First-principles data

bare β-Si3N4(0001), C atom (in CH3; bonded to 3 H, and to Si of the surface) of reacted SiMe3(NHSiMe3) (split into C5H16NSi2 (on N and Si) and CH3 (on Si)), coverage 0.67 per nm² | r2SCAN+rVV10 (remark: the surface is metastable, as it has a lower form; other products may be lower) | shortest bond length C-H: 1.08 Å | longest bond length C-H: 1.09 Å | bond length C-Si (to the surface): 1.85 Å | height above the adsorbate-free surface's top heavy atom: 1.4 Å